Calculated properties

Al-doped m-HfO₂ (space group P21/c), 6.25 cat.% Al, with 1.56% compensating and 1.56% uncompensated vacancies on the O sites (relaxed lattice parameters and positions (zero stress), one Hf₃₀Al₂O₆₂ SQS, no configurational averaging) was studied in LDA (remark: not checked against measurements), where its average clamped static dielectric constant equals 17.4, its orientationally averaged ε∞ equals 5.04, its ε_min^S (static, smallest principal value) equals 14.6, its intermediate principal static dielectric constant (strain-clamped) equals 18.0 and its largest principal static dielectric constant at fixed strain equals 19.6.
Within scalar-relativistic CCSD(T), a two-atom system of uncharged Co and Sr in free space (lowest electronic state found, relative to the separated-atom limit) (remark: not checked against measurements) is found to have an interatomic potential energy U(r) at r = 1.4 Å of 14.04 eV, an interatomic potential energy U(r) at r = 1.5 Å of 8.488 eV and an interatomic potential energy U(r) at r = 2.2 Å of 0.778 eV.
A surface Ni atom (bonded to 4 Si, and to C and Zn of the adsorbate; 0.3 Å above the adsorbate-free surface's top heavy atom) beside intact adsorbed ZnMe2 on bare Pnma-NiSi(010) (shortest cell edge along b) (coverage 0.89 × 10¹⁴ cm⁻²) was studied in PBEsol ΔSCF on r²SCAN+rVV10 geometries (remark: its lab check passed, but had no case like this; the thin slab distorts; the surface is metastable, as it has a lower form; its calibration, in a metal, may not carry over; at best metastable, as a reacted form is lower), where its binding energy of the Ni 2p3/2 photoemission line (zero at the Fermi level, calibrated using one measured line) equals 852.85 eV.
An O atom (bonded to 4 In at 2.11 to 2.39 Å) in amorphous phase of InGaZnO₄ (270 K/ps quench) (quenched, defect-free, sample ID 3) was studied in LAK on r²SCAN geometries (remark: such values missed their lab check; a learned potential made the glass; the sign means little, as η is near 1), where its C_Q(¹⁷O) equals 2.34 MHz.
Within harmonic transition-state theory on rev-vdW-DF2, the reaction Ru(acac)2(CO)2* → Ru(CH3C(O)CHC(CH2)O)(acac)(CO)2* + H* on Ru(0001) precovered with 5.0 H per nm² (1.59 nm² cell, acac: acetylacetonate) (remark: this method missed its lab check on clean surfaces' barriers; the search may have missed a lower arrangement of the layer; may be too fast, as any rise to the separated fragments isn't counted) is found to have a log10 kf(200 °C) in s⁻¹ of 13.0, a log10 kf(300 °C) in s⁻¹ of 13.1 and a log10 kf(400 °C) in s⁻¹ of 13.1.
gaseous B(OEt)⁺ (doublet, cation of: ethoxoboron) was studied in ωB97X-D3(BJ), where its Hirshfeld charge on B equals 0.65 e, its Hirshfeld charge on the ethoxy ligand equals 0.35 e, its Hirshfeld spin density on B equals 0.99 and its Hirshfeld (stockholder) spin population on the OCH₂CH₃ ligand equals 0.01.
The etch step (*O)SiF3 + H2O(g) → *OH + SiF3(OH)(g) (H2O breaking the last Si-O back bond; once the site has reacted with 2 HF) on amorphous SiO2 with 4.1 OH per nm² (at a site where one Si atom starts bonded to F at 1.57, F at 1.57, F at 1.57, O at 1.59 Å, 1.45 nm² cell) was studied in r²SCAN+rVV10 (remark: one patch of a glass that a learned potential made; one site of one small amorphous model; the surface is metastable, as it has a lower form), where its Bader atomic charge of the reacting silicon atom in the transition-state structure equals 3.37 e and its Bader atomic charge of the reacting hydrogen atom in the transition-state structure equals 0.65 e.
A Ru dopant on an Al site (Ru_Al) in B3 aluminum phosphide was studied in r²SCAN with HSE06 band edges, where its zero-phonon line for hole capture in charge state 0 equals 1.26 eV, its reorganization energy for hole capture by the q = 0 defect equals 0.24 eV, its ⟨ħω⟩ (h⁺ capture, initial q = 0) equals 39 meV, its lower limit of the Huang-Rhys parameter for hole capture at q = 0 equals 6.2, its classical barrier ΔEb for non-radiative hole capture in the 0 charge state equals 1.08 eV and its PL FWHM (300 K, hole capture, initial charge 0) equals 0.29 eV.
Within HSE06 on r²SCAN geometries, a Zn atom (bonded to 4 O at 1.97 to 2.14 Å) in amorphous indium gallium zinc oxide with an atomic ratio of In:Ga:Zn = 1:3:2 (quenched, defect-free, sample ID 5) (remark: such values missed their lab check; a learned potential made the glass) is found to have a C_Q(⁶⁷Zn) of -18.9 MHz.
Within r²SCAN, monoclinic (P21/c) ZrO2 (clamped to the polar phase's (011) plane at +2% biaxial strain, in its own lowest orientation) (remark: not checked against measurements) is found to have a minimum pseudocubic lattice parameter of 4.943 Å, a bpc (apc ≤ bpc ≤ cpc) of 5.073 Å and a pseudocubic long-axis length of 5.392 Å.
Mo(CO)6 adsorbed on a full inhibitor layer of trichloro(propyl)silane (bound by Si(nPr)Cl3 + H* → SiC3H7Cl2* + HCl; 2.6 per nm²) on a-Si₃N₄ slab terminated by NH₂ (4.3 nm⁻²) and NH (4.3 nm⁻²) (lateral cell area 1.16 nm², under 10 Pa of gas) was studied in transition-state theory on rev-vdW-DF2//r²SCAN+rVV10 (remark: not checked against measurements; one patch of a glass that a learned potential made; the slab has a lower form; with estimated vibrations), where its log10 of the equilibrium fractional coverage by the intact molecule at 250 °C, ignoring reactions equals -8.3.
The band of the twist of SiH2 bonded to Ge and Si (mixed with the rock of SiH3 bonded to Si; one mode per cell) at the reacting site after the step Si2H6(g) → Si2H5* + H* (at two bonded surface atoms (bare Ge and bare Ge)) on (110)-oriented germanium with hydrogen surface termination outside the reaction site (slab model with a cell area of 1.4 nm²) was studied in r²SCAN+rVV10 (remark: not checked against measurements; this method's intensities are noisy on Si and Ge, and weak ones by twofold or more; the product may have lower forms), where its absolute IR intensity A per cell (E-field perpendicular to the surface) equals 1.3 km/mol.
Within r²SCAN with a full core hole, an O atom (neighbours Zn at 1.90 Å (which has 4 O), In at 2.12 Å (5 O), Zn at 2.17 Å (5 O), In at 2.18 Å (6 O)) in amorphous In-Zn oxide (In:Zn = 1:3) (defect-free, quenched sample 3, 1 eV broadening, energy scale calibrated to ZnO's measured peak) (remark: not checked against measurements; a learned potential made the glass) is found to have an O K-edge XAS peak cross-section (1st of 3 peaks) of 1.03 Mb, a X-ray absorption cross-section σ at the 2nd of 3 O K-edge peaks of 0.76 Mb and an O K-edge absorption cross section at the 3rd of 3 peaks of 0.45 Mb.
an As dangling bond (backed by one As, one Ga and one In) near the interface of Al2O3 on As-terminated In0.5Ga0.5As(001) (0.9 Å into the In0.5Ga0.5As from interface 1, the upper As-terminated (001) face of In0.5Ga0.5As against Al2O3) was studied in HSE06 (remark: one site in one model; the carrier is trapped on other atoms nearby), where its net spin moment of the cell at charge 0 equals 1 Bohr magnetons, its shortest bond length of the As atom, to As, charge state 0 equals 2.429 Å, its q_IAO(As), charge state 0 equals -0.17 e and its maximum Hirshfeld spin moment on a single atom (As), charge state 0 equals 0.56 Bohr magnetons.
The reaction Ru(chd)(CO)3 → Ru(chd)(CO)2* + CO (Ru(chd)(CO)3 = tricarbonyl(1,3-cyclohexadiene)ruthenium) on a-Ta₂O₅ (4.7 OH/nm²) (1.27 nm² periodic slab model) was studied in optB88-vdW//r²SCAN+rVV10 (remark: not checked against measurements; one patch of a glass that a learned potential made; the slab has a lower form), where its reaction energy to the adsorbed products, relative to the separated reactants equals 0.05 eV, its reaction energy from the separated reactants to the separated products equals 0.26 eV and its byproduct desorption energy, E_des equals 0.22 eV.
Within r²SCAN on r²SCAN+rVV10 geometries, a surface O atom (bonded to 2 Al, and to Hf of the adsorbate; accepting an H bond from O; level with the adsorbate-free surface's top heavy atom) beside the adsorbed product of the step O-H* + HfCl4 → O-HfCl3* + HCl on hydroxylated alpha-phase Al₂O₃ (0001) with 15.3 × 10¹⁴ bridging OH groups per cm² (coverage 0.73 × 10¹⁴ cm⁻²) (remark: the product may have lower forms) is found to have an O Bader charge (ground state) of -1.46 e and a Bader charge of O with the core hole (hole charge included) of -0.86 e.
wz-AlN:Zn,Si with 16.7% Zn and 16.7% Si as percentages of all cation sites ((0001) film, -2% biaxial strain, one Al₃₂Zn₈Si₈N₄₈ SQS) was studied in PBEsol (remark: not checked against measurements), where its c-axis longitudinal speed of sound under open-circuit conditions equals 10.43 km/s.
polar orthorhombic ZrO₂ (space group Pca2_1) with 6.25% of the cations replaced by La and 3.12% of the anions replaced by F (relaxed lattice parameters and positions (zero stress), one Zr₃₀La₂O₆₂F₂ SQS, no configurational averaging) was studied in r²SCAN+rVV10, where its Bader charge of La (average) equals 2.17 e, its Bader charge of Zr (average) equals 2.69 e, its Bader charge of O (average) equals -1.34 e and its Bader charge of F (average) equals -0.81 e.
Within r²SCAN+rVV10//PBE0-D3(BJ), the gas-phase reaction AlH(N(CH3)2)2 → AlH(N(CH3)2)(CH3N) + CH3 (remark: not checked against measurements) is found to have a ΔrH(298 K) of 326.5 kJ mol⁻¹.
Within r²SCAN+rVV10//rev-vdW-DF2, the cyclo-CH₂CH₂CH₂CH₂CH₂ adsorption structure on Mo(321) (remark: the same calculation in rev-vdW-DF2 missed its lab check) is found to have an Ead (negative = bound) of -0.84 eV and an energy of formation from CH₄(g) and H₂(g) of 3.09 eV.
An ordered monolayer of the thiol C18H38S (R-SH → RS* + H*, R = octadecyl, H* on a surface anion) on bare wurtzite ZnO(10-10) (surface density 3.98 molecules per nm², 2 in each cell) was studied in rev-vdW-DF2 (remark: this kind of calculation missed its lab check; such tilts were far too large), where its average tilt of the tails away from the perpendicular to the surface equals 46 degrees.
Ag in an interstitial position (Agᵢ) in alpha-germanium telluride was studied in HSE06 (remark: a lower state may be missing; spin-orbit coupling matters here, and is left out; less sure for a partly filled d or f shell; this method missed its lab check), where its (+1/-1) CTL above the VBM equals 0.50 eV and its (+1/-1) CTL below the CBM equals 0.23 eV.
gaseous IrHF (name: fluorohydridoiridium) was studied in B2GP-PLYP-D3(BJ)//ωB97X-D3(BJ) (remark: not checked against measurements; a ground state's spin is unsure; not a one-electron transition, so may not be a spectrum's first strong band), where its EA (vertical) equals 1.63 eV.
A Ge dopant on a Si site (Ge_Si) in sinoite (disilicon dinitride oxide) (charge -1, spin 1/2, about C1 symmetry, nucleus: N with 2 Si at 1.70 Å and 1 Ge at 1.93 Å, 1.93 Å from the atom with the most spin) was studied in r²SCAN on HSE06 geometries (remark: this charge is never the stable one; in a test radical the isotropic part was over 25% off the all-electron value), where its ¹⁴N isotropic hyperfine coupling constant equals 12.2 MHz and its ¹⁴N anisotropic hyperfine constant b (A∥ = a + 2b) equals 0.95 MHz.